| crystal | theory | remark | result |
|---|---|---|---|
| MgSe/CdSe heterojunction on ZnTe(001) | HSE06 with spin–orbit coupling | - | band offset CBM(CdSe) − CBM(MgSe) -1.28 eV; band offset VBM(MgSe) − VBM(CdSe) -0.728 eV; calculated Eg(MgSe) 3.39 eV; calculated Eg(CdSe) 1.38 eV |
| Hg0.6875Cd0.3125Te/Hg0.1875Cd0.8125Te heterojunction on CdTe(001) | HSE06 with spin–orbit coupling | - | band offset CBM(Hg0.1875Cd0.8125Te) − CBM(Hg0.6875Cd0.3125Te) 0.578 eV; band offset VBM(Hg0.6875Cd0.3125Te) − VBM(Hg0.1875Cd0.8125Te) 0.236 eV; calculated Eg(Hg0.6875Cd0.3125Te) 0.105 eV; calculated Eg(Hg0.1875Cd0.8125Te) 0.919 eV |
| In0.125Ga0.875As/Al0.5Ga0.5As0.75P0.25 on GaAs(001) | HSE06 with spin–orbit coupling | - | band offset CBM(Al0.5Ga0.5As0.75P0.25) − CBM(In0.125Ga0.875As) 0.386 eV; band offset VBM(In0.125Ga0.875As) − VBM(Al0.5Ga0.5As0.75P0.25) 0.424 eV; calculated Eg(In0.125Ga0.875As) 1.09 eV; calculated Eg(Al0.5Ga0.5As0.75P0.25) 1.90 eV |
| KNbO3/LaAl0.25Sc0.75O3 heterojunction on SrTiO3(001) | a dielectric-dependent hybrid with spin–orbit coupling | this method failed a lab check: barrier for electrons | band offset CBM(LaAl0.25Sc0.75O3) − CBM(KNbO3) 3.43 eV |
| Cd0.5Mg0.5S/Zn0.1875Mg0.8125S0.8125Te0.1875 heterojunction on GaAs(001) | HSE06 with spin–orbit coupling | - | band offset CBM(Zn0.1875Mg0.8125S0.8125Te0.1875) − CBM(Cd0.5Mg0.5S) 0.640 eV; band offset VBM(Cd0.5Mg0.5S) − VBM(Zn0.1875Mg0.8125S0.8125Te0.1875) -0.622 eV; calculated Eg(Cd0.5Mg0.5S) 3.13 eV; calculated Eg(Zn0.1875Mg0.8125S0.8125Te0.1875) 3.14 eV |
| In0.125Al0.0625Ga0.8125Sb/In0.625Al0.375Sb on In0.375Al0.625Sb(001) | HSE06 with spin–orbit coupling | - | band offset CBM(In0.625Al0.375Sb) − CBM(In0.125Al0.0625Ga0.8125Sb) 0.407 eV; band offset VBM(In0.125Al0.0625Ga0.8125Sb) − VBM(In0.625Al0.375Sb) 0.165 eV; calculated Eg(In0.125Al0.0625Ga0.8125Sb) 0.223 eV; calculated Eg(In0.625Al0.375Sb) 0.795 eV |
| In0.1875Al0.8125As/In0.9375Al0.0625As0.3125P0.6875 heterojunction on InP(001) | HSE06 with spin–orbit coupling | - | band offset CBM(In0.9375Al0.0625As0.3125P0.6875) − CBM(In0.1875Al0.8125As) -0.547 eV; band offset VBM(In0.1875Al0.8125As) − VBM(In0.9375Al0.0625As0.3125P0.6875) -0.0569 eV; calculated Eg(In0.1875Al0.8125As) 1.75 eV; calculated Eg(In0.9375Al0.0625As0.3125P0.6875) 1.15 eV |
| CdSe/CdS on CdS0.125Se0.875(001) | HSE06 with spin–orbit coupling | - | band offset CBM(CdS) − CBM(CdSe) 0.149 eV; band offset VBM(CdSe) − VBM(CdS) 0.386 eV; calculated Eg(CdSe) 1.38 eV; calculated Eg(CdS) 1.92 eV |
| Al0.625Ga0.375N/In0.125Ga0.875N on GaN(0001) | HSE06 with spin–orbit coupling | - | band offset CBM(In0.125Ga0.875N) − CBM(Al0.625Ga0.375N) -1.06 eV; calculated Eg(Al0.625Ga0.375N) 4.31 eV; calculated Eg(In0.125Ga0.875N) 2.75 eV |
| In0.125Al0.875As/Al0.0625Ga0.9375As heterojunction on GaAs(001) | HSE06 with spin–orbit coupling | - | band offset CBM(Al0.0625Ga0.9375As) − CBM(In0.125Al0.875As) -0.101 eV; band offset VBM(In0.125Al0.875As) − VBM(Al0.0625Ga0.9375As) -0.395 eV; calculated Eg(In0.125Al0.875As) 1.87 eV; calculated Eg(Al0.0625Ga0.9375As) 1.37 eV |
| AlAs/AlAs0.875P0.125 heterojunction on GaAs(001) | HSE06 with spin–orbit coupling | - | band offset CBM(AlAs0.875P0.125) − CBM(AlAs) -0.0511 eV; band offset VBM(AlAs) − VBM(AlAs0.875P0.125) 0.0534 eV; calculated Eg(AlAs) 1.97 eV; calculated Eg(AlAs0.875P0.125) 1.97 eV |
| Ge/Cd0.625Mg0.375S heterojunction on Ge(110) | HSE06 with spin–orbit coupling | this method failed a lab check: barrier for electrons | band offset CBM(Cd0.625Mg0.375S) − CBM(Ge) -0.165 eV |
| In0.9375Al0.0625As0.875Sb0.125/In0.6875Al0.3125As0.6875Sb0.3125 heterojunction on GaSb(001) | HSE06 with spin–orbit coupling | - | band offset CBM(In0.6875Al0.3125As0.6875Sb0.3125) − CBM(In0.9375Al0.0625As0.875Sb0.125) 0.399 eV; band offset VBM(In0.9375Al0.0625As0.875Sb0.125) − VBM(In0.6875Al0.3125As0.6875Sb0.3125) -0.0331 eV; calculated Eg(In0.9375Al0.0625As0.875Sb0.125) 0.250 eV; calculated Eg(In0.6875Al0.3125As0.6875Sb0.3125) 0.616 eV |
| Al0.75Ga0.25P/In0.0625Al0.9375P on Al0.75Ga0.25P(001) | HSE06 with spin–orbit coupling | - | band offset CBM(In0.0625Al0.9375P) − CBM(Al0.75Ga0.25P) -0.128 eV; band offset VBM(Al0.75Ga0.25P) − VBM(In0.0625Al0.9375P) 0.0712 eV; calculated Eg(Al0.75Ga0.25P) 2.24 eV; calculated Eg(In0.0625Al0.9375P) 2.19 eV |
| In0.125Al0.3125Ga0.5625As0.375P0.625/AlAs on GaAs(001) | HSE06 with spin–orbit coupling | - | band offset CBM(AlAs) − CBM(In0.125Al0.3125Ga0.5625As0.375P0.625) -0.117 eV; band offset VBM(In0.125Al0.3125Ga0.5625As0.375P0.625) − VBM(AlAs) 0.193 eV; calculated Eg(In0.125Al0.3125Ga0.5625As0.375P0.625) 1.90 eV; calculated Eg(AlAs) 1.97 eV |
| Si0.09375Ge0.84375Sn0.0625/Ge heterojunction on Ge(001) | HSE06 with spin–orbit coupling | - | band offset CBM(Ge) − CBM(Si0.09375Ge0.84375Sn0.0625) -0.00374 eV; band offset VBM(Si0.09375Ge0.84375Sn0.0625) − VBM(Ge) 0.0403 eV; calculated Eg(Si0.09375Ge0.84375Sn0.0625) 0.679 eV; calculated Eg(Ge) 0.716 eV |